Calculated properties

orthorhombic Ta2PtPd (Cmmm) | optB88-vdW | density of states within about 0.2 eV of the Fermi energy 0.688 states/eV per atom | ⟨vF⟩ 5.188 10⁵ m/s | Hill shear modulus 94.82 GPa | E_Hill 250.1 GPa | Hill-averaged Poisson ratio 0.319 | longitudinal wave velocity of the polycrystalline aggregate 4.603 km s⁻¹